formula & case & theory & remark & gas permeation barrier, taken as the maximum insertion energy along the easiest path through the glass with respect to the free gas [eV] & migration energy E$_m$ (deepest site to the peak of the lowest-barrier path across the glass) [eV] & zero-point energy correction to the permeation barrier [eV] \\
\hline
non-crystalline SiO$_2$ & one CH4 molecule, at one cell's limiting aperture, a ring window of 7 Si and 7 O atoms, centered 2.26 Å from the closest atom of the undeformed glass, nearest contact H–O 2.13 Å & r2SCAN+rVV10 & not checked against measurements; a learned potential made the glass & 1.43 & 1.69 & 0.15 \\